Simulation summary

V3RuP4 (Cmce)
functional: PBEsol, quasi-harmonic to first order
mean linear thermal expansion at 300 K by PBEsol: 8.3 10⁻⁶/K
mean linear thermal expansion from 300 to 1000 K by PBEsol: 9.4 10⁻⁶/K
mean Grüneisen parameter at 300 K by PBEsol: 1.71

LaTiSbO6 (P312)
functional: PBEsol, quasi-harmonic to first order
mean linear thermal expansion at 300 K by PBEsol: 6.2 10⁻⁶/K
mean linear thermal expansion from 300 to 1000 K by PBEsol: 7.4 10⁻⁶/K
mean Grüneisen parameter at 300 K by PBEsol: 1.05